Calculated properties

According to optB88-vdW//r²SCAN+rVV10, the reaction [C4H9S]* + Ru(EtCp)2 → EtCp* + [C4H9S]Ru(EtCp) (Ru(EtCp)2 = bis(ethylcyclopentadienyl)ruthenium) at a full inhibitor layer of butanethiol (bound by BuSH → C4H9S* + ½ H2; 5.7 per nm²) on (2×2) oxygen-covered Ru(0001) surface (¼ ML in threefold hcp sites) (surface cell area 1.76 nm²) (remark: not checked against measurements; a surface atom is drawn up, over an unknown barrier; from a constrained structure, not a true saddle) has a transition-state energy (relative to the separated reactants) of 6.93 eV and an activation barrier (from the adsorbed state) of 7.58 eV.